## BaSbBr (space group Fdd2), (010) slab, 12.8 Å film
LDA results
E_vac − E_VBM: 3.7 eV

## ZnO (space group F-43m)
PBE results
G_VRH: 39.87 GPa
VRH-averaged elastic modulus E: 108.6 GPa
stiffness matrix element C11: 157.1 GPa
stiffness matrix element C12: 117.7 GPa
stiffness matrix element C44: 63.68 GPa
Voigt-Reuss-Hill Poisson ratio ν_VRH: 0.362
experiment: ZnO (P63mc): shear modulus = 44.2 GPa, Young's modulus = 123.5 GPa (ceramic, pore-free); ZnO (hexagonal, P63mc): Poisson's ratio = 0.358 (polycrystal, 293 K)

## GaAl2P2As (space group Imm2), (010) slab, 3.9 Å film
PBEsol results
E_vac − E_VBM: 5.6 eV

## VNbO4 (space group P-42_1m)
PBEsol results
lattice parameter a: 4.680 Å
unit cell dimension c: 5.892 Å
density: 5.349 g/cm^3
mean distance to the closest neighbouring atom: 1.964 Å
shortest interatomic distance: 1.941 Å

## LiFe6Ge4 (space group R-3m)
LDA results
magnetic moment per atom: 0.8 μ_B/atom

## Tl2O (space group R-3m)
HSE03 results
calculated lowest direct band-gap energy E_dir: 1.062 eV

## ScBiSb2Te6 (space group Cm), sheet, 3 layers
rVV10 results
remark: doubtful: the gap is so narrow that the bands may be crossed or inverted
calculated bandgap: 0.0 eV

## metallic rhodium (space group Fm-3m), Cd_Rh, 1 in 27
MACE-MPA-0 (machine-learned potential) results
ΔE_sub: 0.5 eV

## Cu4Al3 (space group C2/m), (100) slab, 8.4 Å film
PBEsol results
specific surface energy: 1.5 J/m²

## SnPS3 (space group R-3), sheet, 2 layers
LDA results
calculated bandgap: 1.5 eV

## In2NP (space group P3m1), (11-20) slab, 5.8 Å film
PBE results
mean distance to the closest neighbouring atom: 2.237 Å
film thickness t from the outermost nuclear positions: 4.719 Å
shortest interatomic distance: 2.090 Å

## TaNbN (space group P3m1), (11-20) slab, 4.6 Å film
SevenNet-0 (machine-learned potential) results
specific surface energy: 2.0 J/m²